Calculated properties

Within PBE0-D3(BJ)/SMD//B3LYP-D4, the aqueous cleavage of the Zr-O bond of Zr(OH)2F-OZr(OH)3 (a cluster model of ZrO2) by water (3 further explicit waters, in pure water, hydrolysis) (remark: this method missed its lab check; includes the metal's uptake of water; the metal may hold too few waters; forms with a further bridge, which can be much lower, were left out) is found to have a relative Gibbs energy of the pre-reactive complex (25 °C, separated reactants as zero) of -62.4 kJ mol⁻¹, a relative Gibbs free energy of the Zr–O cleavage TS at 25 °C (separated reactants = 0) of -16.5 kJ mol⁻¹ and a relative free energy of the product complex (PC) at 25 °C, with the sum of the isolated reactants set to zero of -38.5 kJ mol⁻¹.
Within HSE06-D3(BJ)//r2SCAN+rVV10, the etch step (*Ge)2(*GeCl)GeCl + HCl(g) → (*Ge)(*GeCl)GeCl2 + *GeH (HCl breaking the Ge-Ge back bond) on Ge(100)-(2×1), with one Cl on each dimer atom (1.28 nm² cell) (remark: not checked against measurements) is found to have a binding energy of the reactant on the surface before reaction (negative if bound) of -0.17 eV and an E(product) − E(separated reactants) of 0.42 eV.
the Σ43 (761)[-111] symmetric tilt grain boundary in bcc W was studied in r²SCAN (remark: this method missed its lab check), where its GBE equals 2.185 J m⁻² and its excess volume per unit area equals 0.18 Å.
interstitial O in amorphous InGaZnO4 (at a site where it rests at charge 0 as a peroxide ion, with O bonded to Zn at 1.94 Å, In at 2.19 Å, and O bonded to In at 2.16 Å, In at 2.20 Å, In at 2.30 Å) was studied in HISS (remark: a learned potential made the glass; not checked against measurements, and a related check on crystals missed; a single hole may be bound too weakly; one site in one model), where its (0/-1) level's depth below the conduction band minimum equals 0.85 eV, its (-1/-2) level's depth below the conduction band minimum equals 1.40 eV, its acceptor ionization energy (0/-1) equals 2.64 eV and its (-1/-2) level relative to the valence band maximum equals 2.09 eV.